{"compound": "BaSm₂CuO₅", "space_group": "Pnma", "method": "DFT (PBE)", "formation energy per atom [eV per atom]": -2.60}
{"compound": "orthorhombic CaH₂", "method": "B3LYP", "formation energy per atom [eV per atom]": -0.69, "observed": "formation enthalpy = -181.5 kJ/mol (orthorhombic)"}